First-principles data

r²SCAN predicts that NbHfKN$_3$ in P4/nmm has a volume per atom of 14.7 A^3/atom. r²SCAN predicts that PtCaSiO$_5$ in P$\bar{1}$ has a volume per atom of 11.6 A^3/atom. r²SCAN gives Li$_2$GeSe$_3$ in Cmc2$_1$ a volume per atom of 23.9 A^3/atom. rev-vdW-DF2 predicts that Sn$_{28}$O$_{41}$Se in P1 has a volume per atom of 17.7 A^3/atom. r2SCAN+D4 gives YC$_7$ in C2/m a volume per atom of 10.2 A^3/atom. r2SCAN+rVV10 predicts that ZrScGe$_2$ in Amm2 has a volume per atom of 18.7 A^3/atom. r²SCAN predicts that Ti2TaC2N in P63/mmc has a volume per atom of 10.3 A^3/atom. r²SCAN predicts that Al$_7$Ru$_2$Ni$_6$Si$_2$ in P$\bar{3}$m1 has a volume per atom of 12.4 A^3/atom.